Task: estimate the DFT (LDA) result for a 2D slab of Ge₂SSe (biaxial in-plane strain ε = -2.4%) (remark: doubtful).
Answer: electron affinity (EA) 3.67 eV

Q: What does DFT (r2SCAN) give for a sheet of Al2SeS?
A: The electron affinity (EA) is 3.87 eV.

Q: What does HSE06@PBE give for a 2D slab of germanium selenide (uniaxial ε = +1.6% along the shortest lattice translation)?
A: The electron affinity (EA) is 3.26 eV.

Q: What does PBE0 give for a 2D slab of GeBiInTe₄ (biaxial in-plane strain ε = +1%) (remark: doubtful)?
A: The electron affinity (EA) is 4.22 eV.

Task: estimate the DFT (PBE) result for a sheet of AlNbAs2Br2 (+1.6% biaxial strain in its plane) (remark: doubtful).
Answer: electron affinity (EA) 5.07 eV

Q: What does BLYP give for a 2D slab of YSb₃Te₆ (remark: doubtful)?
A: The electron affinity (EA) is 3.99 eV.

Q: What does RPBE give for a sheet of WTe2?
A: The electron affinity (EA) is 3.33 eV.

Task: estimate the hybrid DFT (HSE06) result for a 2D slab of GeSn₃O₄ (remark: doubtful).
Answer: electron affinity (EA) 2.57 eV

Q: What does DFT (PBEsol) give for a 2D slab of molybdenum disulfide (biaxial in-plane strain ε = -1.6%)?
A: The electron affinity (EA) is 4.05 eV.

Q: What does DFT (r2SCAN) give for a 2D slab of VSSe (same cell size and shape as MoSSe)?
A: The electron affinity (EA) is 5.47 eV.

Q: What does DFT (PBEsol) give for a 2D slab of Zr₂S₃Se?
A: The electron affinity (EA) is 5.35 eV.

Q: What does WC give for a 2D slab of Sn₆MgZnO₈ (biaxial in-plane strain ε = +4%) (remark: doubtful)?
A: The electron affinity (EA) is 2.40 eV.

Q: What does DFT (r2SCAN) give for a 2D slab of Ga₂Se₂Te (same cell size and shape as Sb₂Se₂Te) (remark: doubtful)?
A: The electron affinity (EA) is 6.16 eV.

Task: estimate the DFT (PBEsol) result for a 2D slab of BiSbSe₃ (biaxial in-plane strain ε = -2%).
Answer: electron affinity (EA) 4.68 eV

Q: What does hybrid DFT (HSE06) give for a 2D slab of GeSb₂Se₄ (remark: doubtful)?
A: The electron affinity (EA) is 5.51 eV.

Task: estimate the vdW-DF-cx result for a 2D slab of phosphorus.
Answer: electron affinity (EA) 4.25 eV